First-principles data

gaseous MoBr(CO)3, name: bromotricarbonylmolybdenum
functional: ωB97X-D3(BJ)
largest C–Mo–C bond angle: 91 °